Calculated properties

LDA run on Co3Hf2NiSi4 (P-4m2, tetragonal) finished: ΘD (elastic) = 485.7 K